Crystal, Space group, Case, Functional, Remark, Result
HfSiO4, I41/amd, "F on O's site next to N on O's site, charge +1, spin 1/2, about Cs symmetry, nucleus: Si with 3 O at 1.62 to 1.63 Å and 1 N at 1.74 Å, 1.74 Å from the atom with the most spin", PBEsol on HSE06 geometries, -, net unpaired spin inside the atomic Voronoi polyhedron 0.013 electrons
4H-SiC, -, "B_Si-F_i, 4H polytype, charge -1, spin 1/2, on the quasi-cubic site of Si, about C1 symmetry, nucleus: Si with 4 C at 1.83 to 1.89 Å, 4.29 Å from the atom with the most spin", HSE06, this charge is never the stable one, net unpaired spin inside the atomic Voronoi polyhedron 0.015 electrons; site-projected net spin of s character (PAW sphere) 0.003 electrons; p-projected spin magnetization within the atom's PAW sphere 0.009 electrons; d-orbital spin population in the atom's PAW sphere 0.001 electrons
hexagonal La2O3, P-3m1, "Y on La's site next to Zr on La's site, charge 0, spin 1/2, about Cs symmetry, nucleus: La with 7 O at 2.37 to 2.97 Å, 3.62 Å from the atom with the most spin, mean of 2 alike", r2SCAN on HSE06 geometries, this charge is never the stable one, net unpaired spin inside the atomic Voronoi polyhedron 0.062 electrons
monoclinic ZrO2, "P21/c, #14", "Co_Zr center, charge -2, spin 3/2, about C1 symmetry, nucleus: Zr with 7 O at 1.97 to 2.34 Å, 3.85 Å from the atom with the most spin", HSE06, -, net unpaired spin inside the atomic Voronoi polyhedron 0.005 electrons; site-projected net spin of s character (PAW sphere) 0.001 electrons; d-orbital spin population in the atom's PAW sphere 0.004 electrons
monoclinic HfO2, -, "C_O-Y_Hf, charge +2, spin 1/2, on the O site with 3 Hf at a mean 2.08 Å, about C1 symmetry, nucleus: Hf with 6 O at 2.03 to 2.28 Å and 1 C at 2.52 Å, 2.52 Å from the atom with the most spin", PBEsol on HSE06 geometries, -, net unpaired spin inside the atomic Voronoi polyhedron 0.056 electrons
zinc blende SiGe, -, "Ni_Si center, an ordered alloy, charge +1, spin 1/2, about C3v symmetry, nucleus: Ge with 1 Ni at 2.31 Å and 3 Si at 2.41 Å, 2.31 Å from the atom with the most spin", DD-PBE0 on HSE06 geometries, sensitive to the k-mesh, net unpaired spin inside the atomic Voronoi polyhedron 0.160 electrons
alpha-quartz SiO2, P3221, "Zr on Si's site next to Zr on Si's site, charge -1, spin 1/2, about C1 symmetry, nucleus: O with 2 Zr at 1.93 to 1.98 Å, 1.98 Å from the atom with the most spin", r2SCAN on HSE06 geometries, "a lower, rearranged state exists", net unpaired spin inside the atomic Voronoi polyhedron 0.079 electrons
BN, "F-43m, #216", "Mn_B center, charge +2, spin 1, about Td symmetry, nucleus: Mn with 4 N at 1.73 Å, part of the defect and with the most spin", DD-PBE0 on HSE06 geometries, -, net unpaired spin inside the atomic Voronoi polyhedron 2.194 electrons
ZrHfO4, "Pc, #7", "Mg_Hf-Y_Hf, polar orthorhombic phase, Hf and Zr in alternate (001) planes, charge 0, spin 1/2, about C1 symmetry, nucleus: Y with 7 O at 2.14 to 3.00 Å, part of the defect, 4.48 Å from the atom with the most spin", HSE06, "a lower, rearranged state exists", net unpaired spin inside the atomic Voronoi polyhedron 0.000 electrons
GaN, -, "Re_Ga center, charge +1, spin 1/2, about Cs symmetry, nucleus: Ga with 4 N at 1.93 to 1.97 Å, 3.15 Å from the atom with the most spin", DD-PBE0 on HSE06 geometries, -, net unpaired spin inside the atomic Voronoi polyhedron 0.000 electrons
alpha-Al2O3, "R-3c, #167", "Mg_Al-Si_Al, charge +1, spin 1/2, about C1 symmetry, nucleus: Si with 6 O at 1.76 to 1.89 Å, part of the defect, 5.56 Å from the atom with the most spin", DD-PBE0 on HSE06 geometries, -, net unpaired spin inside the atomic Voronoi polyhedron 0.000 electrons
rutile SnO2, -, "In_Sn-In_Sn, charge 0, spin 1, about Cs symmetry, nucleus: Sn with 6 O at 2.01 to 2.16 Å, 5.13 Å from the atom with the most spin", HSE06, -, net unpaired spin inside the atomic Voronoi polyhedron -0.006 electrons; site-projected net spin of s character (PAW sphere) -0.003 electrons; p-projected spin magnetization within the atom's PAW sphere -0.007 electrons; d-orbital spin population in the atom's PAW sphere -0.003 electrons; f-orbital spin population in the atom's PAW sphere 0.001 electrons
Si, -, "Au_Si-Sn_Si, charge 0, spin 1/2, about Cs symmetry, nucleus: Au with 3 Si at 2.36 to 2.40 Å and 1 Sn at 2.67 Å, part of the defect, 2.4 Å from the atom with the most spin", DD-PBE0 on HSE06 geometries, -, net unpaired spin inside the atomic Voronoi polyhedron 0.162 electrons
GaP, -, "Si_Ga-v_Ga, charge -1, spin 1/2, about C1 symmetry, nucleus: Si with 4 P at 2.22 to 2.30 Å, part of the defect, 4.54 Å from the atom with the most spin", r2SCAN on HSE06 geometries, -, net unpaired spin inside the atomic Voronoi polyhedron 0.000 electrons
sinoite (Si2N2O), -, "Ni_Si center, charge -2, spin 1, about C1 symmetry, nucleus: Si with 1 O at 1.65 Å and 3 N at 1.65 to 1.75 Å, 3.04 Å from the atom with the most spin", r2SCAN on HSE06 geometries, -, net unpaired spin inside the atomic Voronoi polyhedron 0.006 electrons
argutite (GeO2), -, "Ni_Ge center, charge -2, spin 1, about D2h symmetry, nucleus: Ni with 6 O at 1.99 to 2.01 Å, part of the defect and with the most spin", DD-PBE0 on HSE06 geometries, -, net unpaired spin inside the atomic Voronoi polyhedron 1.735 electrons
β-Si3N4, P63/m, "C on Si's site next to Hf on Si's site, charge -3, spin 1/2, about C1 symmetry, nucleus: Hf with 5 N at 2.03 to 2.32 Å, part of the defect, 3.17 Å from the atom with the most spin", DD-PBE0 on HSE06 geometries, -, net unpaired spin inside the atomic Voronoi polyhedron 0.064 electrons
zinc-blende InP, F-43m, "Ga on P's site, charge -1, spin 1/2, about C1 symmetry, nucleus: In with 1 Ga at 2.53 Å and 3 P at 2.57 to 2.61 Å, 2.53 Å from the atom with the most spin", PBEsol on HSE06 geometries, -, net unpaired spin inside the atomic Voronoi polyhedron 0.026 electrons
zircon (ZrSiO4), -, "v_O center, charge +1, spin 1/2, about Cs symmetry, nucleus: Si with 3 O at 1.61 Å, with the most spin", PBEsol on HSE06 geometries, this charge is never the stable one, net unpaired spin inside the atomic Voronoi polyhedron 0.481 electrons
diamond-cubic Ge, Fd-3m, "Ru on Ge's site, at the measured lattice, charge -1, spin 1/2, about C3v symmetry, nucleus: Ge with 4 Ge at 2.44 to 2.45 Å, 10.16 Å from the atom with the most spin, mean of 3 alike", r2SCAN on HSE06 geometries, sensitive to the k-mesh, net unpaired spin inside the atomic Voronoi polyhedron 0.009 electrons
bixbyite In2O3, "Ia-3, #206", "Mg_In-Mo_In, charge +1, spin 1/2, on the In site with 6 O at a mean 2.18 Å and the In site with 6 O at a mean 2.19 Å, about C1 symmetry, nucleus: Mo with 6 O at 1.81 to 2.20 Å, part of the defect and with the most spin", PBEsol on HSE06 geometries, -, net unpaired spin inside the atomic Voronoi polyhedron 0.652 electrons
AlN, -, "Mg_Al-v_N, charge -1, spin 1/2, about Cs symmetry, nucleus: Al with 4 N at 1.88 to 1.89 Å, 3.04 Å from the atom with the most spin", DD-PBE0 on HSE06 geometries, -, net unpaired spin inside the atomic Voronoi polyhedron 0.009 electrons
rutile TiO2, -, "Pt_Ti center, charge +2, spin 1, about C1 symmetry, nucleus: O with 3 Ti at 1.91 to 2.00 Å, 2.77 Å from the atom with the most spin, mean of 2 alike", r2SCAN on HSE06 geometries, -, net unpaired spin inside the atomic Voronoi polyhedron 0.019 electrons
GaAs, -, "S_As-H_i, charge +1, spin 1/2, about C3v symmetry, nucleus: Ga with 1 H at 1.76 Å and 3 As at 2.42 Å, 3.36 Å from the atom with the most spin", PBEsol on HSE06 geometries, this charge is never the stable one, net unpaired spin inside the atomic Voronoi polyhedron 0.145 electrons